According to PBEsol, InHgBi2As2 (space group Pm) (lattice fixed to that of CdHgBi2As2) has a minimum optical phonon frequency ω_min at the Γ point (imaginary modes negative) of 36.17 cm^-1.
At the r²SCAN level, Cd3SbClI2 (space group Pm) shows a minimum optical phonon frequency ω_min at the Γ point (imaginary modes negative) of 23.18 cm^-1.
According to EAM (force field), Zr4PdAg (space group Cmmm) (remark: doubtful: it relaxed to a cell whose proportions differ from the given one's by over 8%) has a minimum optical phonon frequency ω_min at the Γ point (imaginary modes negative) of 43.29 cm^-1.
At the HSE06 level, SrFeCoSi2 (space group I-4m2) (+0.75% (001) biaxial strain) shows a minimum optical phonon frequency ω_min at the Γ point (imaginary modes negative) of 143.9 cm^-1.
According to HSE06, FeCo2Ga (space group Fm-3m) (+2.4% biaxial strain in the (001) plane) has a minimum optical phonon frequency ω_min at the Γ point (imaginary modes negative) of 182.6 cm^-1.
According to PET-OMat-S (machine-learned potential), InGaAl2Sb4 (space group I-4) has a minimum optical phonon frequency ω_min at the Γ point (imaginary modes negative) of 51.91 cm^-1.
According to r²SCAN, Si4GeSn3 (space group Cmm2) (+1.5% biaxial strain in the (001) plane) has a minimum optical phonon frequency ω_min at the Γ point (imaginary modes negative) of 64.03 cm^-1.
According to optB88-vdW, ZrS2 (space group R-3m) has a minimum optical phonon frequency ω_min at the Γ point (imaginary modes negative) of 141.5 cm^-1.